{"compound": "(0001)-oriented wurtzite AlN between shorted (110)-oriented molybdenum electrodes", "system": "6 cation planes thick, bcc Mo strained to fit the film, abrupt single-domain model, at the interface that the polarization points toward", "method": "r²SCAN+rVV10", "remark": "not checked against measurements", "vertical distance between the outermost film cations and the electrode's surface plane [angstrom]": 2.58, "interface-plane rumpling on the electrode side [angstrom]": 0.13, "Bader charge per unit area of the electrode half nearer the interface [e/nm²]": -3.93, "mean QTAIM charge of the outermost N atoms in the film [e]": -2.39, "maximum protrusion of film nitrogen beyond the film's outermost cations [angstrom]": -0.61}
{"compound": "orthorhombic (Pca2_1) Hf0.5Zr0.5O2(001) ferroelectric capacitor with W(110) electrodes at zero bias", "system": "8 cation planes thick, ordered alloy, bcc W strained to fit the film, abrupt single-domain model, polarization counted from cubic fluorite, with Ti in place of all the outermost cations at its top interface, polarized toward the top interface, at the interface that the polarization points toward", "method": "r²SCAN+rVV10", "remark": "not checked against measurements; the film reconstructed here", "vertical distance between the outermost film cations and the electrode's surface plane [angstrom]": 2.41, "interface-plane rumpling on the electrode side [angstrom]": 0.36, "Bader charge per unit area of the electrode half nearer the interface [e/nm²]": 1.43, "mean QTAIM charge of the outermost O atoms in the film [e]": -1.20, "maximum protrusion of film oxygen beyond the film's outermost cations [angstrom]": 1.17}
{"compound": "orthorhombic (Pca2_1) Hf0.5Zr0.5O2(001) ferroelectric capacitor with Mo(110) electrodes at zero bias", "system": "8 cation planes thick, ordered alloy, bcc Mo strained to fit the film, abrupt single-domain model, polarization counted from cubic fluorite, with La in place of all the outermost cations and 1/2 O removed for each outermost cation at its top interface, polarized toward the top interface, at the interface that the polarization points away from", "method": "r²SCAN+rVV10", "remark": "not checked against measurements", "vertical distance between the outermost film cations and the electrode's surface plane [angstrom]": 2.78, "interface-plane rumpling on the electrode side [angstrom]": 0.29, "Bader charge per unit area of the electrode half nearer the interface [e/nm²]": 3.10, "mean QTAIM charge of the outermost O atoms in the film [e]": -1.25, "maximum protrusion of film oxygen beyond the film's outermost cations [angstrom]": 1.47}
{"compound": "capacitor at V = 0 (film: wurtzite Al0.67Sc0.33N (0001), both electrodes: TiN (111) with Ti termination)", "system": "8 cation planes thick, ordered alloy with zigzag chains of the rarer cation, at +1% biaxial strain, rock-salt TiN strained to fit the film, abrupt single-domain model, at the interface that the polarization points toward", "method": "r²SCAN+rVV10", "remark": "not checked against measurements", "vertical distance between the outermost film cations and the electrode's surface plane [angstrom]": 2.59, "interface-plane rumpling on the electrode side [angstrom]": 0.21, "Bader charge per unit area of the electrode half nearer the interface [e/nm²]": 0.20, "mean QTAIM charge of the outermost N atoms in the film [e]": -2.23, "maximum protrusion of film nitrogen beyond the film's outermost cations [angstrom]": -0.49}
{"compound": "capacitor at V = 0 (film: wurtzite Al0.67Sc0.33N (0001), both electrodes: IrAl (001) with Al termination)", "system": "8 cation planes thick, ordered alloy with zigzag chains of the rarer cation, CsCl-type IrAl strained to fit the film, abrupt single-domain model, at the interface that the polarization points away from", "method": "r²SCAN+rVV10", "remark": "not checked against measurements; the electrode is strained by up to 5.7%", "vertical distance between the outermost film cations and the electrode's surface plane [angstrom]": 2.47, "interface-plane rumpling on the electrode side [angstrom]": 0.38, "Bader charge per unit area of the electrode half nearer the interface [e/nm²]": 6.87, "mean QTAIM charge of the outermost N atoms in the film [e]": -2.29, "maximum protrusion of film nitrogen beyond the film's outermost cations [angstrom]": 0.66}
{"compound": "KNbO3(001) thin-film capacitor (polar tetragonal P4mm phase) with TiN(001) electrodes at zero bias (short circuit)", "system": "17 cation planes thick, ending in KO, rock-salt TiN strained to fit the film, abrupt single-domain model, polarity named as it started, at the interface that the polarization points toward", "method": "r²SCAN+rVV10", "remark": "not checked against measurements; the electrode is strained by up to 6.0%; the film lost most of its polarization as it relaxed", "vertical distance between the outermost film cations and the electrode's surface plane [angstrom]": 2.67, "interface-plane rumpling on the electrode side [angstrom]": 0.88, "Bader charge per unit area of the electrode half nearer the interface [e/nm²]": 3.03, "mean QTAIM charge of the outermost O atoms in the film [e]": -1.21, "maximum protrusion of film oxygen beyond the film's outermost cations [angstrom]": 0.38}
{"compound": "a shorted capacitor of polar (Pca21) Hf0.5Zr0.5O2 (111) between Ru(0001) electrodes", "system": "6 cation planes thick, ordered alloy, hcp Ru strained to fit the film, abrupt single-domain model, polarization counted from cubic fluorite, with Nb in place of all the outermost cations and 1/2 O added for each outermost cation at its top interface, polarized away from the top interface, at the interface that the polarization points away from", "method": "r²SCAN+rVV10", "remark": "not checked against measurements; the film reconstructed here", "vertical distance between the outermost film cations and the electrode's surface plane [angstrom]": 3.56, "interface-plane rumpling on the electrode side [angstrom]": 0.09, "Bader charge per unit area of the electrode half nearer the interface [e/nm²]": 2.39, "mean QTAIM charge of the outermost O atoms in the film [e]": -1.10, "maximum protrusion of film oxygen beyond the film's outermost cations [angstrom]": 1.85}
{"compound": "KNbO3(001) thin-film capacitor (polar tetragonal P4mm phase) with TiC(001) electrodes at zero bias (short circuit)", "system": "16 cation planes thick, ending in NbO2 below and KO above, rock-salt TiC strained to fit the film, abrupt single-domain model, polarized toward the top interface, at the interface that the polarization points away from", "method": "r²SCAN+rVV10", "remark": "not checked against measurements; the electrode is strained by up to 8.1%", "vertical distance between the outermost film cations and the electrode's surface plane [angstrom]": 2.33, "interface-plane rumpling on the electrode side [angstrom]": 0.24, "Bader charge per unit area of the electrode half nearer the interface [e/nm²]": 0.14, "mean QTAIM charge of the outermost O atoms in the film [e]": -1.25, "maximum protrusion of film oxygen beyond the film's outermost cations [angstrom]": 0.14}
{"compound": "capacitor at V = 0 (film: wurtzite Al0.67Sc0.33N (0001), both electrodes: ZrN (111) with N termination)", "system": "abrupt single-domain model, film of 8 cation layers, zigzag-chain ordering of the minority cation, NaCl-type ZrN coherently strained to the film, at the interface where P points from the electrode into the film", "method": "r²SCAN+rVV10", "remark": "not checked against measurements; an electrode reconstructed", "vertical distance between the outermost film cations and the electrode's surface plane [angstrom]": 3.35, "interface-plane rumpling on the electrode side [angstrom]": 0.33, "Bader charge per unit area of the electrode half nearer the interface [e/nm²]": 3.45, "mean QTAIM charge of the outermost N atoms in the film [e]": -2.11, "maximum protrusion of film nitrogen beyond the film's outermost cations [angstrom]": 0.68}
{"compound": "(001)-oriented SrRuO3/P4mm-BaTiO3/SrRuO3 heterostructure with RuO2-terminated electrodes under short-circuit boundary conditions", "system": "17 cation planes thick, ending in BaO, cubic perovskite SrRuO3 strained to fit the film, abrupt single-domain model, with Pb in place of all the outermost cations at its top interface, polarized toward the top interface, at the interface that the polarization points toward", "method": "r²SCAN+rVV10", "remark": "not checked against measurements", "vertical distance between the outermost film cations and the electrode's surface plane [angstrom]": 1.90, "interface-plane rumpling on the electrode side [angstrom]": 0.03, "Bader charge per unit area of the electrode half nearer the interface [e/nm²]": -1.63, "mean QTAIM charge of the outermost O atoms in the film [e]": -1.14, "maximum protrusion of film oxygen beyond the film's outermost cations [angstrom]": -0.08}
{"compound": "short-circuited TiN(111)/Hf0.5Zr0.5O2(001)/TiN(111) capacitor with a polar Pca2_1 film and Ti-terminated electrodes", "system": "8 cation planes thick, ordered alloy, rock-salt TiN strained to fit the film, abrupt single-domain model, polarization counted from cubic fluorite, with 1/2 O removed for each outermost cation at its top interface, polarized toward the top interface, at the interface that the polarization points away from", "method": "r²SCAN+rVV10", "remark": "not checked against measurements; the film became distorted at an interface", "vertical distance between the outermost film cations and the electrode's surface plane [angstrom]": 2.77, "interface-plane rumpling on the electrode side [angstrom]": 0.18, "Bader charge per unit area of the electrode half nearer the interface [e/nm²]": 6.08, "mean QTAIM charge of the outermost O atoms in the film [e]": -1.40, "maximum protrusion of film oxygen beyond the film's outermost cations [angstrom]": 1.67}
{"compound": "a shorted capacitor of wurtzite AlN (0001) between O-ended RuO2(101) electrodes", "system": "8 cation planes thick, rutile RuO2 strained to fit the film, single domain, at the interface that the polarization points toward", "method": "r²SCAN+rVV10", "remark": "not checked against measurements; an electrode reconstructed; an interface reacted", "vertical distance between the outermost film cations and the electrode's surface plane [angstrom]": 1.66, "interface-plane rumpling on the electrode side [angstrom]": 0.08, "Bader charge per unit area of the electrode half nearer the interface [e/nm²]": -6.46, "mean QTAIM charge of the outermost N atoms in the film [e]": -2.37, "maximum protrusion of film nitrogen beyond the film's outermost cations [angstrom]": -0.41}
{"compound": "BaTiO3(001) thin-film capacitor (polar tetragonal P4mm phase) with Co-terminated CoAl(001) electrodes at zero bias (short circuit)", "system": "16 cation planes thick, ending in TiO2 below and BaO above, CsCl-type CoAl strained to fit the film, abrupt single-domain model, polarized toward the top interface, at the interface that the polarization points toward", "method": "r²SCAN+rVV10", "remark": "not checked against measurements", "vertical distance between the outermost film cations and the electrode's surface plane [angstrom]": 2.26, "interface-plane rumpling on the electrode side [angstrom]": 0.24, "Bader charge per unit area of the electrode half nearer the interface [e/nm²]": -0.31, "mean QTAIM charge of the outermost O atoms in the film [e]": -1.25, "maximum protrusion of film oxygen beyond the film's outermost cations [angstrom]": 0.08}
{"compound": "(0001)-oriented wurtzite Al0.67Sc0.33N between shorted (111)-oriented aluminum electrodes", "system": "8 cation planes thick, ordered alloy with zigzag chains of the rarer cation, fcc Al strained to fit the film, abrupt single-domain model, with 1/3 N removed for each outermost cation at its top interface, polarized toward the top interface, at the interface that the polarization points toward", "method": "r²SCAN+rVV10", "remark": "not checked against measurements; an electrode reconstructed", "vertical distance between the outermost film cations and the electrode's surface plane [angstrom]": 2.54, "interface-plane rumpling on the electrode side [angstrom]": 0.28, "Bader charge per unit area of the electrode half nearer the interface [e/nm²]": -2.70, "mean QTAIM charge of the outermost N atoms in the film [e]": -2.30, "maximum protrusion of film nitrogen beyond the film's outermost cations [angstrom]": -0.65}
{"compound": "capacitor at V = 0 (film: wurtzite Al0.67Sc0.33N (0001), both electrodes: RuAl (001) with Ru termination)", "system": "8 cation planes thick, ordered alloy with zigzag chains of the rarer cation, CsCl-type RuAl strained to fit the film, abrupt single-domain model, at the interface that the polarization points away from", "method": "r²SCAN+rVV10", "remark": "not checked against measurements; the electrode is strained by up to 5.5%", "vertical distance between the outermost film cations and the electrode's surface plane [angstrom]": 2.38, "interface-plane rumpling on the electrode side [angstrom]": 0.22, "Bader charge per unit area of the electrode half nearer the interface [e/nm²]": 1.69, "mean QTAIM charge of the outermost N atoms in the film [e]": -1.91, "maximum protrusion of film nitrogen beyond the film's outermost cations [angstrom]": 0.70}
{"compound": "shorted capacitor of wurtzite Al0.67Sc0.33N (0001) on Ti-ended TiN(111) and under Ru(0001)", "system": "8 cation planes thick, ordered alloy with zigzag chains of the rarer cation, rock-salt TiN and hcp Ru strained to fit the film, abrupt single-domain model, polarized toward the top interface, at the interface that the polarization points away from", "method": "r²SCAN+rVV10", "remark": "not checked against measurements; the bottom electrode is strained by up to 5.6%", "vertical distance between the outermost film cations and the electrode's surface plane [angstrom]": 2.46, "interface-plane rumpling on the electrode side [angstrom]": 0.08, "Bader charge per unit area of the electrode half nearer the interface [e/nm²]": 5.92, "mean QTAIM charge of the outermost N atoms in the film [e]": -2.18, "maximum protrusion of film nitrogen beyond the film's outermost cations [angstrom]": 0.85}
{"compound": "short-circuited HfN(111)/Hf0.5Zr0.5O2(001)/HfN(111) capacitor with a polar Pca2_1 film and Hf-terminated electrodes", "system": "8 cation planes thick, ordered alloy, rock-salt HfN strained to fit the film, abrupt single-domain model, polarization counted from cubic fluorite, at the interface that the polarization points away from", "method": "r²SCAN+rVV10", "remark": "not checked against measurements; the electrode is strained by up to 5.3%; the film became distorted at an interface", "vertical distance between the outermost film cations and the electrode's surface plane [angstrom]": 2.89, "interface-plane rumpling on the electrode side [angstrom]": 0.19, "Bader charge per unit area of the electrode half nearer the interface [e/nm²]": 5.57, "mean QTAIM charge of the outermost O atoms in the film [e]": -1.39, "maximum protrusion of film oxygen beyond the film's outermost cations [angstrom]": 1.61}
{"compound": "(001)-oriented SrMoO3/P4mm-PbZr0.5Ti0.5O3/SrMoO3 heterostructure with MoO2-terminated electrodes under short-circuit boundary conditions", "system": "17 cation planes thick, ending in PbO, ordered alloy, cubic perovskite SrMoO3 strained to fit the film, abrupt single-domain model, at the interface that the polarization points away from", "method": "r²SCAN+rVV10", "remark": "not checked against measurements", "vertical distance between the outermost film cations and the electrode's surface plane [angstrom]": 2.38, "interface-plane rumpling on the electrode side [angstrom]": 0.13, "Bader charge per unit area of the electrode half nearer the interface [e/nm²]": 0.79, "mean QTAIM charge of the outermost O atoms in the film [e]": -1.14, "maximum protrusion of film oxygen beyond the film's outermost cations [angstrom]": 0.42}
{"compound": "a shorted capacitor of wurtzite Al0.67Sc0.33N (0001) between Pt(111) electrodes", "system": "8 cation planes thick, ordered alloy with zigzag chains of the rarer cation, fcc Pt strained to fit the film, abrupt single-domain model, with 1/3 N removed and 1/3 O added for each outermost cation at its top interface, polarized toward the top interface, at the interface that the polarization points away from", "method": "r²SCAN+rVV10", "remark": "not checked against measurements", "vertical distance between the outermost film cations and the electrode's surface plane [angstrom]": 2.57, "interface-plane rumpling on the electrode side [angstrom]": 0.39, "Bader charge per unit area of the electrode half nearer the interface [e/nm²]": 0.57, "mean QTAIM charge of the outermost N atoms in the film [e]": -1.83, "maximum protrusion of film nitrogen beyond the film's outermost cations [angstrom]": 0.49}
{"compound": "a shorted capacitor of wurtzite Al0.67Sc0.33N (0001) between Rh(111) electrodes", "system": "8 cation planes thick, ordered alloy with zigzag chains of the rarer cation, fcc Rh strained to fit the film, abrupt single-domain model, at the interface that the polarization points toward", "method": "r²SCAN+rVV10", "remark": "not checked against measurements", "vertical distance between the outermost film cations and the electrode's surface plane [angstrom]": 2.40, "interface-plane rumpling on the electrode side [angstrom]": 0.28, "Bader charge per unit area of the electrode half nearer the interface [e/nm²]": -4.73, "mean QTAIM charge of the outermost N atoms in the film [e]": -2.18, "maximum protrusion of film nitrogen beyond the film's outermost cations [angstrom]": -0.37}
{"compound": "(0001)-oriented wurtzite Al0.75Sc0.25N between shorted (110)-oriented molybdenum electrodes", "system": "8 cation planes thick, ordered alloy with zigzag chains of the rarer cation, bcc Mo strained to fit the film, abrupt single-domain model, at the interface that the polarization points away from", "method": "r²SCAN+rVV10", "remark": "not checked against measurements; the electrode is strained by up to 6.3%", "vertical distance between the outermost film cations and the electrode's surface plane [angstrom]": 2.62, "interface-plane rumpling on the electrode side [angstrom]": 0.53, "Bader charge per unit area of the electrode half nearer the interface [e/nm²]": 3.67, "mean QTAIM charge of the outermost N atoms in the film [e]": -2.04, "maximum protrusion of film nitrogen beyond the film's outermost cations [angstrom]": 0.77}
{"compound": "(001)-oriented SrRuO3/P4mm-PbTiO3/SrRuO3 heterostructure with SrO-terminated electrodes under short-circuit boundary conditions", "system": "17 cation planes thick, ending in TiO2, cubic perovskite SrRuO3 strained to fit the film, abrupt single-domain model, with Zr in place of all the outermost cations at its top interface, polarized toward the top interface, at the interface that the polarization points away from", "method": "r²SCAN+rVV10", "remark": "not checked against measurements", "vertical distance between the outermost film cations and the electrode's surface plane [angstrom]": 2.07, "interface-plane rumpling on the electrode side [angstrom]": 0.25, "Bader charge per unit area of the electrode half nearer the interface [e/nm²]": 2.50, "mean QTAIM charge of the outermost O atoms in the film [e]": -1.29, "maximum protrusion of film oxygen beyond the film's outermost cations [angstrom]": 0.25}
{"compound": "a shorted capacitor of polar (Pca21) HfO2 (001) between Ru(0001) electrodes", "system": "8 cation planes thick, hcp Ru strained to fit the film, abrupt single-domain model, polarization counted from cubic fluorite, at the interface that the polarization points toward", "method": "r²SCAN+rVV10", "remark": "not checked against measurements; the electrode is strained by up to 6.4%", "vertical distance between the outermost film cations and the electrode's surface plane [angstrom]": 2.54, "interface-plane rumpling on the electrode side [angstrom]": 0.31, "Bader charge per unit area of the electrode half nearer the interface [e/nm²]": -1.45, "mean QTAIM charge of the outermost O atoms in the film [e]": -1.24, "maximum protrusion of film oxygen beyond the film's outermost cations [angstrom]": 0.47}
{"compound": "a shorted capacitor of tetragonal (P4mm) PbZr0.5Ti0.5O3 (001) between NiO2-ended LaNiO3(001) electrodes", "system": "17 cation planes thick, ending in PbO, ordered alloy, cubic perovskite LaNiO3 strained to fit the film, abrupt single-domain model, at the interface that the polarization points toward", "method": "r²SCAN+rVV10", "remark": "not checked against measurements; the electrode is strained by up to 5.1%", "vertical distance between the outermost film cations and the electrode's surface plane [angstrom]": 1.57, "interface-plane rumpling on the electrode side [angstrom]": 0.04, "Bader charge per unit area of the electrode half nearer the interface [e/nm²]": -2.68, "mean QTAIM charge of the outermost O atoms in the film [e]": -1.19, "maximum protrusion of film oxygen beyond the film's outermost cations [angstrom]": -0.33}
{"compound": "a shorted capacitor of polar (Pca21) ZrO2 (111) between Mo-ended MoN(0001) electrodes", "system": "6 cation planes thick, NiAs-type MoN strained to fit the film, abrupt single-domain model, polarization counted from cubic fluorite, at the interface that the polarization points away from", "method": "r²SCAN+rVV10", "remark": "not checked against measurements; the film became distorted at an interface", "vertical distance between the outermost film cations and the electrode's surface plane [angstrom]": 2.84, "interface-plane rumpling on the electrode side [angstrom]": 0.23, "Bader charge per unit area of the electrode half nearer the interface [e/nm²]": 2.17, "mean QTAIM charge of the outermost O atoms in the film [e]": -1.28, "maximum protrusion of film oxygen beyond the film's outermost cations [angstrom]": 1.21}
{"compound": "a shorted capacitor of wurtzite Ga0.67Sc0.33N (0001) between Mo-ended MoN(0001) electrodes", "system": "8 cation planes thick, ordered alloy with zigzag chains of the rarer cation, NiAs-type MoN strained to fit the film, single domain, at the interface that the polarization points toward", "method": "r²SCAN+rVV10", "remark": "not checked against measurements; an interface reacted; the film reconstructed here", "vertical distance between the outermost film cations and the electrode's surface plane [angstrom]": 2.65, "interface-plane rumpling on the electrode side [angstrom]": 0.08, "Bader charge per unit area of the electrode half nearer the interface [e/nm²]": 8.25, "mean QTAIM charge of the outermost N atoms in the film [e]": -1.27, "maximum protrusion of film nitrogen beyond the film's outermost cations [angstrom]": 1.43}
{"compound": "capacitor at V = 0 (film: wurtzite Al0.67Sc0.33N (0001), both electrodes: CoAl (001) with Al termination)", "system": "8 cation planes thick, ordered alloy with zigzag chains of the rarer cation, CsCl-type CoAl strained to fit the film, abrupt single-domain model, at the interface that the polarization points away from", "method": "r²SCAN+rVV10", "remark": "not checked against measurements", "vertical distance between the outermost film cations and the electrode's surface plane [angstrom]": 2.49, "interface-plane rumpling on the electrode side [angstrom]": 0.49, "Bader charge per unit area of the electrode half nearer the interface [e/nm²]": 6.39, "mean QTAIM charge of the outermost N atoms in the film [e]": -2.28, "maximum protrusion of film nitrogen beyond the film's outermost cations [angstrom]": 0.66}
{"compound": "polar orthorhombic ZrO2(111) thin film (space group Pca2_1) with silicon-terminated CoSi2(111) top and bottom electrodes shorted together", "system": "6 cation planes thick, fluorite-type CoSi2 strained to fit the film, abrupt single-domain model, polarization counted from cubic fluorite, at the interface that the polarization points away from", "method": "r²SCAN+rVV10", "remark": "not checked against measurements", "vertical distance between the outermost film cations and the electrode's surface plane [angstrom]": 2.61, "interface-plane rumpling on the electrode side [angstrom]": 0.39, "Bader charge per unit area of the electrode half nearer the interface [e/nm²]": 2.95, "mean QTAIM charge of the outermost O atoms in the film [e]": -1.40, "maximum protrusion of film oxygen beyond the film's outermost cations [angstrom]": 1.19}
{"compound": "orthorhombic (Pca2_1) Hf0.5Zr0.5O2(001) ferroelectric capacitor with Hf(0001) electrodes at zero bias", "system": "8 cation planes thick, ordered alloy, hcp Hf strained to fit the film, abrupt single-domain model, polarization counted from cubic fluorite, at the interface that the polarization points toward", "method": "r²SCAN+rVV10", "remark": "not checked against measurements; the electrode is strained by up to 5.1%", "vertical distance between the outermost film cations and the electrode's surface plane [angstrom]": 2.66, "interface-plane rumpling on the electrode side [angstrom]": 0.65, "Bader charge per unit area of the electrode half nearer the interface [e/nm²]": 2.34, "mean QTAIM charge of the outermost O atoms in the film [e]": -1.37, "maximum protrusion of film oxygen beyond the film's outermost cations [angstrom]": 1.31}
{"compound": "a shorted capacitor of tetragonal (P4mm) BaTiO3 (001) between Ag(001) electrodes", "system": "16 cation planes thick, ending in TiO2 below and BaO above, fcc Ag strained to fit the film, abrupt single-domain model, polarized toward the top interface, at the interface that the polarization points away from", "method": "r²SCAN+rVV10", "remark": "not checked against measurements", "vertical distance between the outermost film cations and the electrode's surface plane [angstrom]": 2.50, "interface-plane rumpling on the electrode side [angstrom]": 0.00, "Bader charge per unit area of the electrode half nearer the interface [e/nm²]": 1.28, "mean QTAIM charge of the outermost O atoms in the film [e]": -1.23, "maximum protrusion of film oxygen beyond the film's outermost cations [angstrom]": 0.17}
{"compound": "metal-ferroelectric-metal stack of (001)-oriented P4mm BaTiO3 and Pt(001) electrodes at zero bias", "system": "21 cation planes thick, ending in TiO2, fcc Pt strained to fit the film, abrupt single-domain model, at the interface that the polarization points toward", "method": "r²SCAN+rVV10", "remark": "not checked against measurements", "vertical distance between the outermost film cations and the electrode's surface plane [angstrom]": 2.01, "interface-plane rumpling on the electrode side [angstrom]": 0.00, "Bader charge per unit area of the electrode half nearer the interface [e/nm²]": -0.36, "mean QTAIM charge of the outermost O atoms in the film [e]": -1.15, "maximum protrusion of film oxygen beyond the film's outermost cations [angstrom]": -0.13}